Simulation summary

According to PBE0-D3(BJ)//ωB97X-D3(BJ), the gas-phase dissociation V(NMe2)2 → V(NMe2) + NMe2 (remark: not checked against measurements) has a BDE(0 K) of 3.07 eV.

At the B2GP-PLYP-D3(BJ)//ωB97X-D3(BJ) level, the unimolecular decomposition of IrCl2Br(g) to IrCl2(g) and Br(g) (remark: not checked against measurements) shows a BDE(0 K) of 2.11 eV.

At the PBE0-D3(BJ)//ωB97X-D3(BJ) level, cleavage of the GeH2–SiH3 bond in gas-phase GeH2(SiH3) (remark: not checked against measurements) shows a BDE(0 K) of 2.15 eV.

According to PBE0-D3(BJ)//ωB97X-D3(BJ), the unimolecular decomposition of OCH3(g) to HCHO(g) and H(g) (parent molecule: methoxy radical) (remark: not checked against measurements) has a BDE(0 K) of 1.06 eV.

At the CCSD(T)//ωB97X-D3(BJ) level, the unimolecular decomposition of SbF2Br(g) to SbFBr(g) and F(g) (remark: not checked against measurements) shows a BDE(0 K) of 4.82 eV.

At the ωB97M-V//ωB97X-D3(BJ) level, the gas-phase dissociation Co(SiCl3)(CO)4 → Co(CO)4 + SiCl3 (remark: not checked against measurements; the double hybrid and the other functionals disagree) shows a BDE(0 K) of 2.55 eV.

At the ωB97M-V//ωB97X-D3(BJ) level, the gas-phase dissociation TaO(NH2)3 → Ta(NH2)3 + O (remark: not checked against measurements) shows a BDE(0 K) of 8.29 eV.

According to PBE0-D3(BJ)//ωB97X-D3(BJ), the gas-phase dissociation ZrCpH2 → ZrH2 + Cp (remark: not checked against measurements) has a BDE(0 K) of 4.59 eV.

According to CCSD(T)//ωB97X-D3(BJ), the gas-phase dissociation SnMe3(vinyl) → SnMe2(vinyl) + CH3 (remark: not checked against measurements) has a BDE(0 K) of 2.99 eV.

At the CCSD(T)//ωB97X-D3(BJ) level, the unimolecular decomposition of RuCl2Br2(g) to RuClBr2(g) and Cl(g) (remark: not checked against measurements; some of this molecule's thresholds have a large triples correction) shows a BDE(0 K) of 2.45 eV.

According to B2GP-PLYP-D3(BJ)//ωB97X-D3(BJ), the separation of gas-phase Ga(OH) into neutral Ga and OH fragments (remark: not checked against measurements) has a BDE(0 K) of 4.70 eV.

According to B2GP-PLYP-D3(BJ)//ωB97X-D3(BJ), the gas-phase dissociation IrOF3 → IrF3 + O (remark: not checked against measurements) has a BDE(0 K) of 4.36 eV.